DFT results

r2SCAN run on AgAl5 (space group Pmmm) finished: direction-averaged Drude plasma frequency = 9.464 eV, product of resistivity and electron mean free path, averaged over directions = 7.125 10⁻¹⁶ Ω m²
r2SCAN run on Ge3C (space group R3m), -1.5% uniaxial strain along [11-20] finished: direction-averaged Drude plasma frequency = 2.016 eV, product of resistivity and electron mean free path, averaged over directions = 63.60 10⁻¹⁶ Ω m², energy difference ΔE with respect to the unstrained lattice = 1.795 meV per atom, longitudinal stress in uniaxial tension (+) or compression (−) = -2.198 GPa
r2SCAN run on monoclinic Mo2SiGe3 (space group Cm, #8) finished: direction-averaged Drude plasma frequency = 2.121 eV, product of resistivity and electron mean free path, averaged over directions = 63.48 10⁻¹⁶ Ω m²
PBEsol run on tetragonal CaIrNiP2 (space group I-4m2, #119) finished: direction-averaged Drude plasma frequency = 3.359 eV, Drude plasma frequency for light polarized in the basal plane = 2.868 eV, unscreened plasma frequency along c = 4.170 eV, product of resistivity and electron mean free path, averaged over directions = 16.70 10⁻¹⁶ Ω m², resistivity–mean free path product in the basal plane = 22.19 10⁻¹⁶ Ω m², ρ0λ along c = 11.17 10⁻¹⁶ Ω m²